formula & space group & case & functional & remark & result \\
\hline
monoclinic HfO2 & P21/c & Al on Hf's site next to Al on Hf's site, net spin 0 μB at charge 0 and 1 μB at charge -1, in a metastable form at charge -1 & HSE06 hybrid DFT & a lower electronic state was found; one charge is never the lowest (negative U); such values missed their lab check & ΔE$_{rel}$ at q = 0, initial geometry q = -1 3.00 eV; Huang–Rhys S of the final charge state 0 after a vertical transition at the geometry of charge state -1 49; effective phonon energy at charge 0, 0/-1 configuration coordinate 60 meV; effective phonon energy at charge -1, 0/-1 configuration coordinate 31 meV \\
glassy Ga$_{2}$O$_{3}$ & - & reaction Ga-O + HCl → Ga-Cl + H-O of one molecule with one Ga-O bond, one 1.79 Å bond screened for low saddle-point and product energies, nearest neighbours 4 O for the attacked Ga and 2 Ga for the leaving O, whose bond angle is 103° & r2SCAN+rVV10 & this method missed its lab check on reaction energies; a learned potential made the glass; other bonds change too; the search is unsure in glasses with a metal; the molecule falls apart with no barrier; the attacked bond doesn't fully break & ΔE$_{r}$ with respect to the isolated gas molecule and the empty glass host (exothermic if < 0) -1.69 eV \\
α-cristobalite SiO$_{2}$(101) surface with 4.9 single silanol groups per nm² & - & N atom (in C6H17N3Zr; bonded to 2 C and Zr; accepting an H bond from O) of the adsorbed product of the step O-Zr(NMe2)3* + O → O-Zr(NMe2)2(NMeCH2)* + OH (earlier: Zr(NMe2)4 binds at O-H and loses NMe2 as HNMe2), adsorbate coverage of 0.61 per nm² & HSE06 ΔSCF on r2SCAN+rVV10 geometries & not checked against measurements; the product may have lower forms & N 1s CLS (reference: N coordinated to 2 C and 1 Zr in a free Zr(NMe2)4 molecule) 0.86 eV \\
bare α-Al2O3(0001) & - & surface O atom (bonded to Al, and to W of the adsorbate; 0.8 Å above the adsorbate-free surface's top heavy atom) beside intact adsorbed WOCl4, coverage 0.73 per nm² & r2SCAN on r2SCAN+rVV10 geometries & partly dissociated, with a bond stretched by over 18%; at best metastable, as a reacted form is lower; a bond of the surface opens & atoms-in-molecules (AIM) charge on O in the ground state -1.16 e \\